Computed values

compound, system, functional, remark, bare-surface work function Φ0 [eV]
unmodified copper (111), "ordered monolayer of the sulfonic acid C18H38O3S (R-SO3H → RSO3* + ½ H2, R = octadecyl), molecules packed at 3.64 per nm², 1 to a cell", optB88-vdW on rev-vdW-DF2 geometries, not checked against measurements; noisy by about 0.05 eV, 5.10